Simulation summary

[PBEsol on r2SCAN+rVV10 geometries] unsupported (100) nanosheet comprising 6 cationic layers of orthorhombic Pca21-Hf0.5Zr0.5O2, polar axis c, Hf and Zr in alternate planes, 1×2 cell, bare, doped with 2 N for O and 1 O vacancy per 51 Å² cell, dopants in the outermost cation layer at the face with the lower vacuum level before doping (remark: not checked against measurements; the doped film is only metastable): solution energy with NH3 consumed and H2O released = 2.565 eV per N, doping-induced change in the work function difference between faces (initially higher vacuum-level face minus initially lower) = -0.10 eV
[LAK on r2SCAN geometries] amorphous InGaZnO4 of low density (5.53 g/cm³), O atom (neighbours Ga at 1.83 Å (which has 4 O), Zn at 1.90 Å (4 O), Zn at 1.92 Å (5 O); 2.51 Å from the defect) at interstitial H (charge 0; as H on metal; nearest metals Zn at 1.8 Å, Zn at 1.8 Å, Zn at 2.5 Å, Zn at 2.6 Å and Ga at 2.8 Å) (remark: a learned potential made the glass; the structure isn't a minimum in HSE06; this form is never the stable one in HSE06): Ns↑ − Ns↓ in the atom's PAW sphere = 0.002 electrons, p contribution to the atom's net spin in its projector augmented-wave (PAW) sphere = 0.066 electrons
[optB88-vdW//rev-vdW-DF2] surface step CHCHCHCHCCH* + O* → CHCCHCHCCH* + OH* on the (111) face of molybdenum (remark: the same calculation in rev-vdW-DF2 missed its lab check): E_act vs. separately adsorbed reactants = 1.43 eV
[HSE06-D3(BJ)//r2SCAN+rVV10] α-cristobalite SiO2(101) slab terminated with F at an areal density of 4.9 nm⁻², etch step (*O)3SiF + HF(g) + NH3(g) → (*O)2SiF2 + *OH + NH3(g) (HF breaking the Si-O back bond, with NH3 as the proton's relay), 1.63 nm² cell (remark: the saddle covers only a later part of the step): calculated electronic gap of the thin slab model at the TS geometry, counting surface states = 6.95 eV
[a collision-limit estimate on ωB97M(2)//PBE0-D3(BJ)] the gas-phase reaction Si(NCO)(NMe2)3 → Si(NMe2)3 + NCO (remark: not checked against measurements): log₁₀ of the upper-bound high-pressure-limit rate coefficient in s⁻¹ at 200 °C = -40.0, log₁₀ of the upper-bound high-pressure-limit rate coefficient in s⁻¹ at 300 °C = -29.6, log₁₀ of the upper-bound high-pressure-limit rate coefficient in s⁻¹ at 400 °C = -22.4
[rev-vdW-DF2] Al(N(CH3)3)* on Al/Rh-terminated RhAl(110): adsorbate net charge from Bader charge analysis = 1.48 e, change in work function due to adsorption of one adsorbate per 1.01 nm² = -2.27 eV, upper end of the adsorbate's harmonic vibrational spectrum = 3038 cm⁻¹
[RPBE] one Co adatom on Co(0001) with substitutional Si at x = 0.25 in the first atomic layer (remark: the same calculation in r2SCAN+rVV10 missed its lab check on metal adatoms; the added element's arrangement is assumed): energy of adsorption from the free atom (negative for stable adsorption) = -3.131 eV
[PBEsol on HSE06 geometries] 4H-SiC (P63mc), F on C's site next to a vacancy of Si, 4H polytype, charge -2, spin 1/2, on the hexagonal site of Si and the quasi-cubic site of C, about C1 symmetry, nucleus: Si with 4 C at 1.84 to 1.89 Å, 1.84 Å from the atom with the most spin (remark: the isotropic part lacks core polarization): ²⁹Si a_iso = 21.4 MHz, anisotropic HF interaction constant b for ²⁹Si (defined by A∥ = a + 2b) = 0.41 MHz